[DFT-r2SCAN] Ca₂Pt₄GaGe₃ [P4̄m2]: permittivity at 633 nm (ε1) = -11, permittivity at 633 nm (ε2) = 14
[DFT-r2SCAN] VCo [Pm3̄m]: permittivity at 633 nm (ε1) = 19, permittivity at 633 nm (ε2) = 31
[DFT-r2SCAN] Ca₄Mg₃ [P6/mmm]: permittivity at 633 nm (ε1) = -11, permittivity at 633 nm (ε2) = 3.3
[DFT-r2SCAN] Ag₁₂GaAl₆ [R3̄]: permittivity at 633 nm (ε1) = -17, permittivity at 633 nm (ε2) = 18
[DFT-r2SCAN] ZrRh₃Si₂ [C2/m]: permittivity at 633 nm (ε1) = 3.2, permittivity at 633 nm (ε2) = 24
[DFT-r2SCAN] YHf₂Pd₉ [P4/mmm]: permittivity at 633 nm (ε1) = 33, permittivity at 633 nm (ε2) = 28
[DFT-r2SCAN] La₂IrZnC [P4/mmm]: permittivity at 633 nm (ε1) = -7.3, permittivity at 633 nm (ε2) = 15
[DFT-r2SCAN] YIr2Ga5 [Immm]: permittivity at 633 nm (ε1) = 1.1, permittivity at 633 nm (ε2) = 20
[DFT-r2SCAN] Sr₂Ir₂In [C2/c]: permittivity at 633 nm (ε1) = 5.6, permittivity at 633 nm (ε2) = 17
[DFT-r2SCAN] Zr₃AgN [Pm3̄m]: permittivity at 633 nm (ε1) = 2.0, permittivity at 633 nm (ε2) = 18
[DFT-r2SCAN] Rh2CuGa [Fm-3m]: permittivity at 633 nm (ε1) = -1.8, permittivity at 633 nm (ε2) = 18
[DFT-r2SCAN] LiRhCu₆ [P6̄m2]: permittivity at 633 nm (ε1) = -7.5, permittivity at 633 nm (ε2) = 23
[DFT-r2SCAN] MnPd₄PtP [P4/mmm]: permittivity at 633 nm (ε1) = -1.5, permittivity at 633 nm (ε2) = 29
[DFT-r2SCAN] Nb₃V₃Sb₂ [Pmm2]: permittivity at 633 nm (ε1) = 0.53, permittivity at 633 nm (ε2) = 32
[DFT-r2SCAN] ZrTiAu₂Ge₄ [P4mm]: permittivity at 633 nm (ε1) = -0.65, permittivity at 633 nm (ε2) = 29
[DFT-r2SCAN] DyCuSn [P6₃/mmc]: permittivity at 633 nm (ε1) = -5.6, permittivity at 633 nm (ε2) = 15
[DFT-r2SCAN] Y₅Mg₄Al₄ [I4/m]: permittivity at 633 nm (ε1) = -3.6, permittivity at 633 nm (ε2) = 15
[DFT-r2SCAN] SrAlF₆ [Fm3̄m]: permittivity at 633 nm (ε1) = 1.3, permittivity at 633 nm (ε2) = 0.03
[DFT-r2SCAN] Sc₂Ag₃Ga₂ [Cmmm]: permittivity at 633 nm (ε1) = 0.47, permittivity at 633 nm (ε2) = 22
[DFT-r2SCAN] Zr12InAl3 [P4/mmm]: permittivity at 633 nm (ε1) = 1.3, permittivity at 633 nm (ε2) = 21
[DFT-r2SCAN] Ca₂RuPdSn₄ [Amm2]: permittivity at 633 nm (ε1) = 2.7, permittivity at 633 nm (ε2) = 15
[DFT-r2SCAN] PdPt2P [Cmcm]: permittivity at 633 nm (ε1) = -1.1, permittivity at 633 nm (ε2) = 23
[DFT-r2SCAN] TaNb2Au [Cmmm]: permittivity at 633 nm (ε1) = -9.8, permittivity at 633 nm (ε2) = 22
[DFT-r2SCAN] YMgAl [P6₃/mmc]: permittivity at 633 nm (ε1) = 2.1, permittivity at 633 nm (ε2) = 27